Simulation summary

Within DFT (r2SCAN), Ca<sub>2</sub>In<sub>9</sub>Sn [P4/mmm, tetragonal] is found to have a mean Bader basin volume (Ca) of 14.8 Å³, a mean Bader basin volume (In) of 28.5 Å³ and a mean Bader basin volume (Sn) of 27.9 Å³.